First-principles data

Within LDA, RuPd3Si2Ge2 (Pm, #6) is found to have a density of states within about 0.4 eV of the Fermi energy of 0.311 states/eV per atom. A neutral C interstitial in Zr4NbCN4 (Cm) (30-atom cell) was studied in HSE06 (remark: doubtful: the cells may differ in a second way, such as a distortion that only some of them made, so their differences needn't come from the stated change), where its density of states within about 0.4 eV of the Fermi energy equals 0.236 states/eV per atom.